Calculated properties

| crystal | symmetry | functional | magnetization M [μ_B/atom] |
|---|---|---|---|
| LaTiSbO₆ | No. 149 | r2SCAN+U | 0.0 |
| BaPtH₃ | No. 15 | r2SCAN+rVV10 | 0.0 |